(001) SnF4, reaction Sn(acac)3* + F* → Sn vacancy + SnF(acac)3(g) at a top Sn atom (originally bonded to 6 F), 1.65 nm² supercell | ωB97M-V//r2SCAN+rVV10 (remark: not checked against measurements; a state may be metastable; crowded by its periodic images) | E_des of the etch product: 4.03 eV
elementary step MoO2Cl2* → MoO2Cl* + Cl* on Cl-covered Mo(110) with 8.0 preadsorbed Cl atoms per nm², supercell area of 1.12 nm² | r2SCAN+rVV10//rev-vdW-DF2 (remark: the same calculation in rev-vdW-DF2 missed its lab check on clean surfaces' barriers; the layer rearranges into a higher form than its reference, and a lower one may exist) | forward activation barrier from the adsorbed reactant: 0.53 eV | TS energy vs. gas-phase reactant: -1.48 eV | ETS(covered) − ETS(clean), both relative to the gas phase: 3.57 eV